First-principles data

4H-SiC (space group P63mc), B on Si's site next to interstitial O, 4H polytype, charge 0, C1 but nearly Cs symmetry, local vibrational mode: the highest of 3, shared by the defect's O and B by HSE06 at r2SCAN's lattice => vibrational frequency in the harmonic approximation 1260 cm^-1
gas-phase dissociative electron attachment e⁻ + Se(NEt2)(OH) → Se(NEt2) + OH⁻ by B2GP-PLYP-D3(BJ)//ωB97X-D3(BJ) (remark: not checked against measurements) => 0 K thermochemical threshold energy 0.75 eV
an extra Sn atom in hydrogenated amorphous carbon (a-C:H) with 36% H, charge 0, mean over cells' lowest sites by r²SCAN (remark: the glass is a bond-switching model) => QTAIM charge of Sn 1.07 e, M_tot 0.0 μ_B
aqueous complexation reaction [Ce(H2O)8]³⁺ + C9H6NO⁻ = [Ce(C9H6NO)(H2O)6]²⁺ + 2 H2O, ligand, in any protonation state: 8-hydroxyquinolinate by ωB97M-V/C-PCM//B3LYP-D4 with no outer waters (remark: the same calculation in ωB97M-V/SMD missed its lab check) => log10 of the stability constant at 25 °C 22.4